Computed values

When the isolated neutral Ca–Pb diatomic system (lowest-lying state found, central collision (b = 0), energy in the centre-of-mass frame) is calculated with scalar-relativistic ωB97M-V (remark: not checked against measurements; lacks spin-orbit coupling, which matters here), the closest-approach distance at 1 eV is 2.342 Å, the closest-approach distance at 3 eV is 2.151 Å, the closest-approach distance at 10 eV is 1.810 Å, the closest-approach distance at 30 eV is 1.501 Å and the closest-approach distance at 100 eV is 1.172 Å.

When an isolated pair of neutral O and I atoms (lowest electronic state found, head-on collision, by centre-of-mass energy) is calculated with scalar-relativistic r2SCAN (remark: not checked against measurements), the closest-approach distance at 1 eV is 1.499 Å, the closest-approach distance at 3 eV is 1.441 Å, the closest-approach distance at 10 eV is 1.318 Å, the closest-approach distance at 30 eV is 1.154 Å, the closest-approach distance at 100 eV is 0.931 Å and the closest-approach distance at 300 eV is 0.694 Å.

We ran scalar-relativistic CCSD(T) on the isolated neutral Ga–I diatomic system (lowest-lying state found, central collision (b = 0), energy in the centre-of-mass frame) (remark: not checked against measurements) and found that its closest-approach distance at 1 eV is 1.896 Å, its closest-approach distance at 3 eV is 1.817 Å, its closest-approach distance at 10 eV is 1.645 Å, its closest-approach distance at 30 eV is 1.415 Å, its closest-approach distance at 100 eV is 1.131 Å and its closest-approach distance at 300 eV is 0.894 Å.

When an isolated pair of neutral Na and S atoms (lowest electronic state found, head-on collision, by centre-of-mass energy) is calculated with scalar-relativistic ωB97M-V (remark: not checked against measurements), the closest-approach distance at 1000 eV is 0.3728 Å and the closest-approach distance at 3000 eV is 0.2286 Å.